formula, space group, system, method, computed band gap [eV]
SrMg3La2, No. 123, "(110)-oriented surface, 11.3 Å thick layer", v2-sregTM, 0.00